Computed values

When Al32AsP31 in P-43m is calculated with an optimally tuned hybrid (PBE-based), the tuned fraction of short-range exact exchange is 29.9 % and the spread Ω of the Wannier function used in the optimal tuning is 2.66 Å².
When In12Ga4BiP15 in P-4m2, tetragonal is calculated with an optimally tuned hybrid (PBE-based), the tuned fraction of short-range exact exchange is 23.5 % and the spread Ω of the Wannier function used in the optimal tuning is 3.68 Å².
When alpha-ZnSO4 is calculated with an optimally tuned hybrid (PBE-based), the tuned fraction of short-range exact exchange is 33.8 % and the spread Ω of the Wannier function used in the optimal tuning is 1.38 Å².
When K2ZrO2(O2) in Pbcn is calculated with an optimally tuned hybrid (PBE-based), the tuned fraction of short-range exact exchange is 38.4 % and the spread Ω of the Wannier function used in the optimal tuning is 1.55 Å².
We ran an optimally tuned hybrid (PBE-based) on delafossite AgAlO2 in R-3m, rhombohedral and found that its tuned fraction of short-range exact exchange is 31.4 % and its spread Ω of the Wannier function used in the optimal tuning is 1.00 Å².
We ran an optimally tuned hybrid (PBE-based) on KPb2Cl5 in P21/c, monoclinic and found that its tuned fraction of short-range exact exchange is 38.8 % and its spread Ω of the Wannier function used in the optimal tuning is 1.83 Å².
When CoSbS in Pbca is calculated with an optimally tuned hybrid (PBE-based), the tuned fraction of short-range exact exchange is 8.4 % and the spread Ω of the Wannier function used in the optimal tuning is 4.67 Å².
We ran an optimally tuned hybrid (PBE-based) on CdZn4S5 in I-4 and found that its tuned fraction of short-range exact exchange is 30.5 % and its spread Ω of the Wannier function used in the optimal tuning is 3.06 Å².
When rock-salt SrO in Fm-3m is calculated with an optimally tuned hybrid (PBE-based), the tuned fraction of short-range exact exchange is 26.5 % and the spread Ω of the Wannier function used in the optimal tuning is 1.36 Å².
When CuTh2Nb3O12 in C2/c, monoclinic is calculated with an optimally tuned hybrid (PBE-based), the tuned fraction of short-range exact exchange is 33.1 % and the spread Ω of the Wannier function used in the optimal tuning is 2.28 Å².